{"compound": "PtCo2Fe3", "space_group": "P2/m, No. 10", "system": "(001)-plane biaxial strain: +1.5%", "method": "PBEsol", "net magnetization [μ_B/atom]": 1.99}